DFT results

formula & space group & theory & E$_{form}$ [eV per atom] \\
\hline
La$_6$Cu$_2$Al & Immm & r²SCAN & -0.14 \\
Ba5Ga4Se10 & Fmm2 & r2SCAN+rVV10 & -1.63 \\
Rb$_3$RuOF$_5$ & I4mm & r²SCAN & -2.46 \\
C$_6$H$_{12}$N$_2$O$_5$S & P$\bar{1}$ & r2SCAN+rVV10 & -0.55 \\
CsBeBr3 & C2/m & r2SCAN+rVV10 & -1.58 \\
CaPt2Ge2 & C2/m & r²SCAN & -0.82 \\
C$_7$H$_{14}$F$_3$O$_3$STe$_2$ & P$\bar{1}$ & r2SCAN+rVV10 & -0.52 \\
K$_2$ThSeS$_2$ & C2/m & r2SCAN+rVV10 & -1.94 \\
K2Co(CO3)2·4H2O & P21/c & r2SCAN+U+rVV10 & -1.43 \\
orthorhombic N$_{3}$PuU$_{2}$ & #71 & r²SCAN & -1.54 \\
Ni$_5$Pd$_4$Pt & P4/mmm & r²SCAN & 0.00 \\
V$_8$Ga$_2$C$_3$N$_3$ & P$\bar{3}$m1 & r²SCAN & -0.82 \\
Ti$_2$V & Cmmm & r²SCAN & 0.03 \\
CrRh5As & P4/mmm & r²SCAN & -0.22 \\
Sr$_7$SiN$_6$ & Pbcn & r²SCAN & -0.92 \\
Ca4As2Se & Fd-3m & r2SCAN+rVV10 & -1.53 \\